crystal; system; theory; remark; binding energy E_b of the hafnium 4f7/2 level with respect to the vacuum level of the surface without adsorbates (calibrated to one measured line) [eV]
bare a-HfO2 surface; "surface Hf atom (bonded to 5 O, and to Cl of the adsorbate; 1.7 Å below the adsorbate-free surface's top heavy atom) beside reacted HfCl4 (split into Cl3Hf (on Hf and O) and Cl (on Hf)), surface concentration Γ = 0.84 nm⁻²"; PBEsol ΔSCF on r²SCAN+rVV10 geometries; "its lab check passed, but had no case like this; one small patch, and a learned potential made the glass; its calibration, in a metal, may not carry over; other products may be lower; less sure for a transition metal in a compound"; 21.68